First-principles data

compound, symmetry, case, theory, ideal shear stress τ_max [GPa], shear strain at maximum shear stress [%]
ScNiB2, "Pnma, No. 62", "plane: (1 0 1), along: 0 1 0", DFT-r2SCAN, 16.6, 18